{"compound": "CaAg2SiS4", "space_group": "I222", "method": "r²SCAN", "average longitudinal optical (LO) phonon energy [meV]": 25}
{"compound": "Bi3Sr7O2", "space_group": "I4/mmm", "method": "PBEsol + spin-orbit coupling", "high-energy cut-off of the phonon spectrum [meV]": 43}
{"compound": "YCuO3", "space_group": "Pbcm", "system": "electrons", "method": "HSE06 + spin-orbit coupling", "thermopower at 900 K for a doping level of 1e+18 cm⁻³ [μV K⁻¹]": -854, "thermopower at 900 K for a doping level of 1e+19 cm⁻³ [μV K⁻¹]": -656, "thermopower at 900 K for a doping level of 1e+20 cm⁻³ [μV K⁻¹]": -458, "thermopower at 900 K for a doping level of 1e+21 cm⁻³ [μV K⁻¹]": -262}
{"compound": "Pb2MgWO6", "space_group": "Pnma", "method": "HSE", "ε_inf": 5.12, "optical index n": 2.26, "birefringence Δn": 0.085, "normal-incidence reflectance below the band gap": 0.150, "clamped-ion polarisability [Å³ per formula unit]": 18.0}
{"compound": "TiZrBa2S6", "space_group": "R-3m", "system": "electrons in the conduction band", "method": "HSE06 + spin-orbit coupling", "largest ratio of power factor to scattering time at room temperature with a thermopower of at least 100 μV/K in magnitude [×10¹⁰ W/(m K² s)]": 2.1, "largest ratio of power factor to scattering time at 600 K with a thermopower of at least 100 μV/K in magnitude [×10¹⁰ W/(m K² s)]": 6.2, "largest ratio of power factor to scattering time at 900 K with a thermopower of at least 100 μV/K in magnitude [×10¹⁰ W/(m K² s)]": 19}
{"compound": "BaCO3 (barium carbonate)", "space_group": "C2/c", "method": "r²SCAN", "root-mean-square displacement of oxygen atoms along a at 298 K [Å]": 0.158, "rms vibrational amplitude of O in the b direction at 298 K [Å]": 0.133, "O c-axis RMS displacement at 298 K [Å]": 0.155}
{"compound": "IrLa2NaO6", "space_group": "P21/c", "method": "r2SCAN and HSE06", "centre of the most intense infrared absorption band [cm-1]": 382, "intensity of the strongest infrared line [km/mol]": 1117, "total infrared intensity [km/mol]": 8429, "ω_LO,max [cm-1]": 693}
{"compound": "Zr2(PO4)2(SO4) (zirconium phosphate sulfate)", "space_group": "Cc", "method": "r²SCAN", "k²_max (thickness-shear mode) [%]": 0.2, "maximum e_31,f [C m⁻²]": 0.08, "maximum piezoelectric energy-harvesting figure of merit (FOM) [GPa]": 0.09}
{"compound": "C20H12FeN8Pd", "space_group": "P-1", "system": "hole transport", "method": "r2SCAN + spin-orbit coupling", "thermopower at 900 K for a doping level of 1e+18 cm⁻³ [μV K⁻¹]": 792, "thermopower at 900 K for a doping level of 1e+19 cm⁻³ [μV K⁻¹]": 594, "thermopower at 900 K for a doping level of 1e+20 cm⁻³ [μV K⁻¹]": 396, "thermopower at 900 K for a doping level of 1e+21 cm⁻³ [μV K⁻¹]": 200}
{"compound": "RbTlS2O8", "space_group": "R32", "system": "hole transport", "method": "r2SCAN + spin-orbit coupling", "thermopower at room temperature for a doping level of 1e+18 cm⁻³ [μV K⁻¹]": 692, "thermopower at room temperature for a doping level of 1e+19 cm⁻³ [μV K⁻¹]": 494, "thermopower at room temperature for a doping level of 1e+20 cm⁻³ [μV K⁻¹]": 301, "thermopower at room temperature for a doping level of 1e+21 cm⁻³ [μV K⁻¹]": 130}
{"compound": "ZrInCuS3", "space_group": "P21/m", "method": "r²SCAN", "root-mean-square displacement of copper atoms along a at 298 K [Å]": 0.135, "rms vibrational amplitude of Cu in the b direction at 298 K [Å]": 0.109, "Cu c-axis RMS displacement at 298 K [Å]": 0.123, "root-mean-square displacement of indium atoms along a at 298 K [Å]": 0.203, "rms vibrational amplitude of In in the b direction at 298 K [Å]": 0.196, "In c-axis RMS displacement at 298 K [Å]": 0.244}
{"compound": "tetragonal ZrOS", "space_group": "P4/nmm", "system": "electrons", "method": "HSE06 + spin-orbit coupling", "thermopower at 600 K for a doping level of 1e+18 cm⁻³ [μV K⁻¹]": -474, "thermopower at 600 K for a doping level of 1e+19 cm⁻³ [μV K⁻¹]": -279, "thermopower at 600 K for a doping level of 1e+20 cm⁻³ [μV K⁻¹]": -110}
{"compound": "EuOF", "space_group": "R-3m", "method": "r²SCAN", "remark": "without LO-TO splitting", "highest phonon wavenumber at q = 0 (without LO–TO splitting) [cm-1]": 432}
{"compound": "AlNi2Zr2Sb", "space_group": "I-42d", "system": "hole transport", "method": "r2SCAN + spin-orbit coupling", "remark": "The undoped crystal's own electrons and holes change the coefficient by 10 μV/K or more up to 10¹⁹ per cm³ at 600 K and up to 10²⁰ at 900 K, and the second set's often at heavier doping and lower temperature too. Those values, of which some even have their sign reversed, hang on the gap, and on giving electrons and holes the same relaxation time. HSE06 gives these bands a gap of 0.71 eV", "peak τ-scaled power factor σS²/τ at room temperature [×10¹⁰ W/(m K² s)]": 23, "peak τ-scaled power factor σS²/τ at 600 K [×10¹⁰ W/(m K² s)]": 36, "peak τ-scaled power factor σS²/τ at 900 K [×10¹⁰ W/(m K² s)]": 40}
{"compound": "A-type yttrium(III) oxide", "space_group": "P-3m1", "system": "electrons in the conduction band", "method": "r2SCAN + spin-orbit coupling", "thermopower at room temperature for a doping level of 1e+18 cm⁻³ [μV K⁻¹]": -528, "thermopower at room temperature for a doping level of 1e+19 cm⁻³ [μV K⁻¹]": -331, "thermopower at room temperature for a doping level of 1e+20 cm⁻³ [μV K⁻¹]": -150, "thermopower at room temperature for a doping level of 1e+21 cm⁻³ [μV K⁻¹]": -43}
{"compound": "Zn2GeSiN4", "space_group": "P21", "method": "r²SCAN", "maximum longitudinal piezoelectric coefficient e_33* [C m⁻²]": 0.76, "maximum longitudinal piezoelectric strain constant [pC/N]": 2.5, "maximum shear piezoelectric coefficient d [pC/N]": 3.7, "hydrostatic d coefficient magnitude [pC/N]": 0.2, "maximum longitudinal g coefficient [mV m/N]": 26.7, "square of the maximum thickness-mode electromechanical coupling factor [%]": 1.5}
{"compound": "double perovskite YBa2SbO6", "space_group": "Fm-3m", "method": "r²SCAN", "electron-phonon contribution to the band gap temperature coefficient at room temperature (fixed lattice) [meV/K]": -1.21, "explicit (electron-phonon) part of the zero-point shift of E_g [meV]": -527, "constant-volume vibrational band-gap renormalisation at room temperature [meV]": -758}
{"compound": "Ca4Al6O13", "space_group": "I-43m", "method": "HSE", "ε_inf": 2.50, "optical index n": 1.58, "birefringence Δn": 0.000, "normal-incidence reflectance below the band gap": 0.051, "clamped-ion polarisability [Å³ per formula unit]": 27.0}
{"compound": "CuGaO2", "space_group": "Pna21", "method": "r²SCAN", "static k value": 12.1}
{"compound": "Zr3HfO8", "space_group": "P-1", "system": "at a temperature of 300 K", "method": "r²SCAN", "a-axis lattice thermal conductivity [W/mK]": 8.5, "b-axis lattice thermal conductivity [W/mK]": 7.7, "lattice thermal conductivity κ_l in the c direction [W/mK]": 9.1}
{"compound": "Sr3BCNCl2", "space_group": "Pnma", "system": "at 300 K", "method": "r²SCAN", "a-axis lattice thermal conductivity [W/mK]": 0.82, "b-axis lattice thermal conductivity [W/mK]": 3.0, "lattice thermal conductivity κ_l in the c direction [W/mK]": 1.2}
{"compound": "C2H5KN3O3PS2", "space_group": "P-1", "system": "electrons", "method": "HSE06 + spin-orbit coupling", "remark": "The electrons are so heavy that they may hop rather than move in bands, which the calculation assumes", "peak τ-scaled power factor σS²/τ at room temperature [×10¹⁰ W/(m K² s)]": 4.7, "peak τ-scaled power factor σS²/τ at 600 K [×10¹⁰ W/(m K² s)]": 5.6, "peak τ-scaled power factor σS²/τ at 900 K [×10¹⁰ W/(m K² s)]": 5.5}
{"compound": "CaB3O6H", "space_group": "Pna21", "method": "r²SCAN", "remark": "signs depend on the cell's orientation", "piezoelectric stress coefficient e15 [C m⁻²]": 0.27, "piezoelectric stress coefficient e24 [C m⁻²]": -0.01, "piezoelectric stress coefficient e31 [C m⁻²]": 0.17, "piezoelectric stress coefficient e32 [C m⁻²]": 0.07, "piezoelectric stress coefficient e33 [C m⁻²]": 0.84}
{"compound": "MoAlCa2O6", "space_group": "P21/c", "method": "r2SCAN+U", "vibrational Helmholtz free energy at 50 K [meV/atom]": 69, "vibrational Helmholtz free energy at 100 K [meV/atom]": 68, "vibrational Helmholtz free energy at 200 K [meV/atom]": 61, "vibrational Helmholtz free energy at 298 K [meV/atom]": 46, "vibrational Helmholtz free energy at 600 K [meV/atom]": -33, "vibrational Helmholtz free energy at 1000 K [meV/atom]": -194}